Co₃NCl₂I (Pm) by PBEsol+SOC => magnetic moment per atom 0.54 μ_B/atom